Computed values

According to LAK on r2SCAN geometries, a Ga atom (with a share of the trapped electrons; neighbours O at 1.82, 1.85 and 1.88 Å; nearest metal In at 2.65 Å; 1.9 Å from the defect) at an O vacancy holding one H (charge -1; as H on metal; the missing O was bonded to 2 In and 1 Ga; nearest metals Ga at 1.9 Å, In at 2.0 Å, In at 2.2 Å, Zn at 3.3 Å and Zn at 3.4 Å) in amorphous InGaZnO4 of low density (4.75 g/cm³) (remark: such values missed their lab check; a learned potential made the glass; the structure isn't a minimum in HSE06; metals trap two of the electrons, and in HSE06 such forms are almost never as stable as charge +1) has a nuclear quadrupole coupling constant C_Q of ⁷¹Ga of 11.5 MHz and an asymmetry ηQ of the quadrupole coupling tensor of 0.55.
According to r2SCAN+rVV10//rev-vdW-DF2, the reaction RhF6* + AlH2* → RhF5* + AlH2F* on Rh(111) (remark: this method puts whole depositions too far uphill; the energy of spin polarization is rev-vdW-DF2's; a bond is so stretched that an adsorbate may be little more than its pieces; the slab's lower magnetic state isn't used) has a ΔE_rxn (species adsorbed separately) of -3.89 eV.
According to r2SCAN+rVV10, a surface Ir atom (bonded to 9 Ir, and to Si of the adsorbate; level with the adsorbate-free surface's top heavy atom; one of 2 alike) beside reacted SiBr4 (split into Br2Si (on Ir) and 2 × Br (on Ir)) on uncovered (111) face of iridium (surface concentration Γ = 0.98 nm⁻²) (remark: other products may be lower) has a shortest Ir–Ir bond of 2.69 Å, a length of the longest iridium–iridium bond of 2.79 Å and an Ir(surface)-Si(adsorbate) bond distance of 2.30 Å.
At the r2SCAN+rVV10 level, a Pt atom (bonded to 3 C, and to 2 Al and 2 Ru of the surface) of intact adsorbed Pt(MeCp)Me3 on pristine RuAl(110) (surface concentration Γ = 1.00 nm⁻²) (remark: partly dissociated, with a bond stretched by over 18%; at best metastable, as a reacted form is lower) shows a smallest bonded Pt–C distance of 2.09 Å, a longest Pt–C bond length of 2.11 Å, a shortest Pt–Al_surf bond distance of 2.36 Å, a d_max(Pt–Al) to the surface of 2.95 Å, a shortest Pt–Ru_surf bond distance of 2.79 Å and a d_max(Pt–Ru) to the surface of 2.87 Å.